{"formula": "Cs3O(10-10) surface", "sg": "P63/mcm", "case": "slab: large", "xc": "r²SCAN", "adsorption energy of H by r2SCAN [eV]": -0.04, "adsorption energy of CO by r2SCAN [eV]": -0.31, "adsorption energy of H less that of CO by r2SCAN [eV]": 0.27}
{"formula": "Ga2N4TiZn", "sg": "Pmn21", "xc": "HSE", "computed band gap [eV]": 4.02}
{"formula": "Sc5Pt9ZnSn4", "sg": "I-4", "case": "interstitial He", "xc": "r²SCAN", "binding energy of one added He atom [eV]": -0.93, "volume that one added He atom takes up [Å³]": 3.8, "change of the cell's net moment with one He atom added [μB]": 0.00}
{"formula": "K4Na14Ba9O18", "sg": "P4mm", "xc": "r2SCAN+rVV10", "shear modulus [GPa]": 32, "Young's modulus [GPa]": 82}
{"formula": "Ni7Zn6Ge2", "sg": "R-3m", "xc": "r²SCAN", "remark": "the magnetic order is undecided", "magnetic moment [μB per atom]": 0.07}
{"formula": "ordered Fe2Ga0.5Al2.5", "sg": "Pmmm", "xc": "r²SCAN", "density [g/cm³]": 5.49, "energy above competing phases [meV/atom]": 91, "cohesive energy [eV/atom]": 4.09, "states at Fermi level [per eV per atom]": 0.38}
{"formula": "C8Hf13P3S3", "sg": "P3m1", "xc": "r²SCAN", "magnetic moment [μB per atom]": 0.00}
{"formula": "As6Ru7Ti4", "sg": "Im-3m", "xc": "r²SCAN", "bulk modulus [GPa]": 209}
{"formula": "Co3RuPd2", "sg": "P4mm", "xc": "r²SCAN", "volume [Å³ per atom]": 12.9}
{"formula": "tetragonal CsN3(112) surface", "xc": "r²SCAN", "ionization energy [eV]": 4.64}
{"formula": "zircon-type ScPO4", "sg": "I41/amd", "xc": "r²SCAN", "shear modulus [GPa]": 88, "Young's modulus [GPa]": 226}
{"formula": "Te2Tl", "sg": "I4/mcm", "xc": "r²SCAN", "formation energy [eV per atom]": -0.13}
{"formula": "AlAsBeTe", "sg": "Pca21", "xc": "HSE", "magnetic moment [μB per atom]": 0.00}
{"formula": "Mg5Tl2In12Si5As4P20", "sg": "I-42m", "xc": "r²SCAN", "density [g/cm³]": 4.22, "energy above competing phases [meV/atom]": 23, "cohesive energy [eV/atom]": 3.39}
{"formula": "Mg5Ni3Ta4O18", "sg": "P3", "xc": "r2SCAN+U", "computed band gap [eV]": 3.82}
{"formula": "Ag2GaO4(101) surface", "sg": "I41/amd", "xc": "r²SCAN", "surface energy [J/m²]": 0.57}
{"formula": "ordered NbPtIn0.75Ga0.25(311) surface", "sg": "P-43m", "xc": "r2SCAN+rVV10", "remark": "may be polar", "surface energy [J/m²]": 2.33}
{"formula": "CPt2W2", "sg": "R-3m", "xc": "r²SCAN", "bulk modulus [GPa]": 297}
{"formula": "Fe3Ni5Si(001) surface", "sg": "P4/mmm", "xc": "r²SCAN", "surface energy [J/m²]": 2.20}
{"formula": "Cs2HfO3", "sg": "Pnma", "case": "(101) surface", "xc": "r2SCAN+rVV10", "surface energy [J/m²]": 0.38}
{"formula": "GePt8", "sg": "P-31m", "xc": "r²SCAN", "bulk modulus [GPa]": 253}
{"formula": "AlCuLiMg", "sg": "F-43m", "xc": "GGA-PBEsol", "computed band gap [eV]": 0.00}
{"formula": "BC5Cl3O10", "sg": "R3", "xc": "r2SCAN+rVV10", "formation energy [eV per atom]": -1.31}
{"formula": "Be4MgS3Se2", "sg": "Imm2", "xc": "DD-r2SCANH with spin-orbit coupling", "excess of the least direct gap over the band gap by DD-r2SCANH [eV]": 0.04}
{"formula": "Al3MnSc2", "sg": "R-3m", "xc": "r²SCAN", "formation energy [eV per atom]": -0.50}
{"formula": "RuSiY", "sg": "P4/nmm", "xc": "r²SCAN", "density [g/cm³]": 6.29, "energy above competing phases [meV/atom]": -29, "cohesive energy [eV/atom]": 5.91, "states at Fermi level [per eV per atom]": 0.58}
{"formula": "W2Os", "sg": "P42/mnm", "xc": "r²SCAN", "shear modulus [GPa]": 165, "Young's modulus [GPa]": 428}
{"formula": "SnGe25Si14", "sg": "P-4", "case": "(110) surface", "xc": "r²SCAN", "ionization energy [eV]": 4.88}
{"formula": "ordered In0.5Al0.5Sb(113) surface", "sg": "P-4m2", "xc": "r2SCAN+rVV10", "surface energy [J/m²]": 0.73}
{"formula": "Heusler GaNbRu2", "xc": "r²SCAN", "bulk modulus [GPa]": 252}
{"formula": "Te2Th", "sg": "P-62m", "xc": "r2SCAN+D4", "density [g/cm³]": 8.59, "energy above competing phases [meV/atom]": -42, "states at Fermi level [per eV per atom]": 0.04}
{"formula": "GeLaO6Ta", "sg": "P312", "xc": "evGW0 from r2SCAN", "least direct gap by evGW0 [eV]": 6.12}